compound	symmetry	system	functional	result
PdIn6	P4/mmm	-	BEEF-vdW	density of states N(E) averaged over approximately E$_F$ ± 0.4 eV 0.458 states/eV per atom
OsGa$_2$	Fddd	(001) surface, 10.9-Å-thick slab	r2SCAN	average nearest-neighbor distance 2.551 angstrom; geometric slab thickness excluding atomic radii 8.954 angstrom; minimum nearest-neighbour distance 2.491 angstrom